DFT results

decomposition of surface-bound CH₃OH to surface-bound CH₂OH and hydrogen adatom on Ru(101̄5) / rev-vdW-DF2 / C-H distance in the transition state (breaking bond): 1.45 Å / magnitude of the transition state's imaginary frequency (rigid slab): 852 cm-1 / net Bader charge on the adsorbate in the transition state: -0.10 e / zero-point correction to the forward barrier: -0.17 eV